{"formula": "CsGeTaS₅", "sg": "P1̄", "xc": "r2SCAN+rVV10", "heat of formation [eV per atom]": -1.03}